orthorhombic W3GeSi5 (Fmm2, orthorhombic), (010) face, 6.9 Å slab / PET-OMat-S (machine-learned potential) / surface energy per unit area 2.11 J/m2
monoclinic PdNi (C2/m, monoclinic), (100) face, 17.1 Å slab / LDA (remark: doubtful: it includes the strain energy of another functional's geometry) / surface energy per unit area 2.27 J/m2